1. SiCl3* on Rh(100): rev-vdW-DF2 (remark: some starts fell apart, so it may be short-lived) nearest-neighbour Cl_ads–Rh_surf distance 2.51 Å, nearest-neighbour Si_ads–Rh_surf distance 2.25 Å, maximum Cl-Si bond length within the adsorbate 2.25 Å